First-principles data

tetragonal CaMgW₂Se₈ [I-4] was studied in PET-OMAD-S (machine-learned potential), where its second-order elastic constant C11 equals 54.91 GPa, its second-order elastic constant C12 equals 48.69 GPa, its second-order elastic constant C13 equals 30.50 GPa, its second-order elastic constant C33 equals 28.72 GPa and its second-order elastic constant C44 equals 1.36 GPa.